Compound  Space group  Case  Theory  Remark  Result
InScO3  R3c  (11-20) surface, 10.8 Å film  DFT (PBE)  -  VBM depth below vacuum 6.7 eV
WMo3O12  Amm2  sheet, 1 layer  rev-vdW-DF2  doubtful  electron affinity χ 8.2 eV
InGaAlAs$_{3}$  P3m1  neutral As vacancy (V$_\text{As}$) (next to 3 Al and 1 In), 24-atom supercell, referenced to the pure elements  DFT (PBEsol)  -  energy of formation 3.2 eV
TiHfCN  R3m  (11-20) surface, 9.5 Å film  r2SCAN meta-GGA  doubtful: it includes the strain energy of another functional's geometry  E$_{surf}$ 3.3 J/m^2